Calculated properties

## MgHg2Se2Te (space group Cm)
PET-OMat-S (machine-learned potential) results
formation energy from the elements: -0.49 eV per atom

## intermetallic ScZrCuZn (space group P4mm)
HSE results
electronic DOS in a window of about ±0.2 eV centered on the Fermi energy: 0.448 states/eV per atom
spin polarization near the Fermi level: -17.22 %
maximum site-projected spin moment: 0.654 μ_B